DFT results

(11-20) hexagonal Mg<sub>4</sub>IrPtSi<sub>2</sub> surface (P-6m2), d<sub>slab</sub> = 10.5 Å; HSE06 (remark: doubtful: it includes the strain energy of another functional's geometry); surface energy 1.4 J/m²
(0001) rhombohedral Ti<sub>2</sub>TaMo<sub>2</sub> surface (R-3m), d<sub>slab</sub> = 4.6 Å; HISS+SOC (remark: doubtful: it includes the strain energy of another functional's geometry); surface energy 2.6 J/m²
ZrAg4 (I4/m), (110) surface, 9.2 Å film; MACE-MPA-0 (machine-learned potential); surface energy 1.0 J/m²
(10-10) trigonal BaCuO<sub>2</sub> surface (P3<sub>1</sub>21), d<sub>slab</sub> = 6.5 Å; PBEsol; surface energy 0.7 J/m²
(110) cubic Mg<sub>2</sub>AuAg surface (Fm-3m), d<sub>slab</sub> = 9.2 Å; HSEsol (remark: doubtful: it includes the strain energy of another functional's geometry); surface energy 1.0 J/m²
MgGaAs (C2), (001) surface, 22.5 Å film; r2SCAN (remark: doubtful: the cells may differ in a second way, such as a distortion that only some of them made, so their differences needn't come from the stated change); surface energy 0.4 J/m²
(010) monoclinic Sc<sub>6</sub>AsS<sub>5</sub> surface (C2/m), d<sub>slab</sub> = 16.5 Å; r2SCAN; surface energy 1.1 J/m²
ThIrBi (F-43m), (110) surface, 9.6 Å film; r2SCAN; surface energy 1.1 J/m²
(001) monoclinic V<sub>10</sub>Co surface (C2/m), d<sub>slab</sub> = 11.1 Å; r²SCAN+rVV10; surface energy 3.5 J/m²
(010) monoclinic Ca<sub>2</sub>O<sub>2</sub>Cl<sub>3</sub> surface (C2/m), d<sub>slab</sub> = 4.0 Å; HSE06 (remark: doubtful: it includes the strain energy of another functional's geometry); surface energy 0.2 J/m²
(100) orthorhombic PbSn<sub>2</sub>Te<sub>3</sub> surface (Immm), d<sub>slab</sub> = 6.7 Å; N12 (remark: doubtful: it includes the strain energy of another functional's geometry); surface energy 0.3 J/m²
(101) tetragonal BaLa<sub>2</sub>O<sub>2</sub> surface (I4/mmm), d<sub>slab</sub> = 8.1 Å; vdW-DF3-opt1 (remark: doubtful: it includes the strain energy of another functional's geometry); surface energy 0.6 J/m²